DFT results

Within r²SCAN, Cs₂Mg₂Si₂O₇ [P3̄1m] is found to have an enthalpy of formation of -2.59 eV per atom.
LiICl2 [R-3m] was studied in r²SCAN (remark: doubtful: it relaxed to a cell whose proportions differ from the given one's by over 8%), where its electron band mass equals 1.80 m₀.
Within r²SCAN, Pt₂Pd₂Ag [C2/m] is found to have a calculated electronic band gap of 0.00 eV.
Within r²SCAN, BiScO₃ [R3c] is found to have a density ρ of 7.260 g/cm^3, an average nearest-neighbor distance ⟨dNN⟩ of 2.106 angstrom, a cell parameter a of 5.759 angstrom, a c-axis length of 14.42 angstrom and a Sc–neighbour distance averaged over the 6 closest atoms of 2.129 angstrom.
Within MACE-MPA-0 (machine-learned potential), NbRuRhCu [Pmmm] is found to have a minimum optical phonon frequency ω_min at the Γ point (imaginary modes negative) of 132.7 cm^-1.
InGeSb [P3m1] was studied in r²SCAN, where its cell parameter a equals 4.085 angstrom, its c-axis length equals 5.400 angstrom, its density ρ equals 6.579 g/cm^3, its average nearest-neighbor distance ⟨dNN⟩ equals 2.842 angstrom and its Ge–neighbour distance averaged over the 6 closest atoms equals 2.876 angstrom.
Within HSE06, ZrReSi [P-62m] (remark: doubtful: it includes the strain energy of another functional's geometry) is found to have an enthalpy of formation of -0.92 eV per atom.
Mg₅SeS₂Te₂ [Imm2] was studied in HSE06, where its calculated electronic band gap equals 2.57 eV.
Within r²SCAN, Ac₄N₂O₂BrCl [C222] (remark: doubtful) is found to have a hole conductivity effective mass (directional harmonic mean) of 1.427 m₀.
Within SevenNet-0+D3(BJ) (machine-learned potential), PtSiS [Pca2₁] is found to have an enthalpy of formation of -0.82 eV per atom.
Within PET-MAD-S 1.6 (machine-learned potential), ScB3N4 [Pm] is found to have an enthalpy of formation of -1.12 eV per atom.
Within PBEsol, VNb₄ [R3̄m] is found to have an electronic density of states near the Fermi level (within about 0.2 eV) of 1.597 states/eV per atom, a VRH shear modulus G of 28.63 GPa, an E_Hill of 81.62 GPa, a second-order elastic constant C11 of 219.8 GPa, a second-order elastic constant C12 of 156.6 GPa and a second-order elastic constant C13 of 171.7 GPa.
Within r²SCAN, Al₅P₂As₃ [I4̄m2] (pressurized to 6 GPa) (remark: without LO-TO splitting) is found to have an ω_max(Γ) of 481 cm^-1.
Within HSE06, RbPbSbBr₄Cl₂ [C2] is found to have a max. Γ phonon freq. (computed cell) of 215.1 cm^-1 and an alloy formation enthalpy from the P312 parent compounds RbPbSbCl₆ and RbPbSbBr₆ of -0.274 meV/atom.
RbCuC₂ [P4₂/mmc] was studied in MS2, where its enthalpy of formation equals 0.36 eV per atom.
HfPt₂SSe₅ [P3m1] was studied in r2SCAN+rVV10, where its calculated electronic band gap equals 0.37 eV.